Formula & Space group & System & Theory & Remark & Result \\
\hline
Al$_2$NP & P3m1, trigonal & biaxially strained by -2% in the ordered crystal's own (0001) plane & PBEsol & - & lattice parameter along the a axis 3.390 Å; cell length c 5.839 Å \\
Pt4Se5Te3 & P3m1 & Cl substituting for Te (site 1 of 3), 1 in 9 & MACE-MPA-0 (machine-learned potential) & doubtful: it includes the strain energy of another functional's geometry & substitutional energy 0.30 eV \\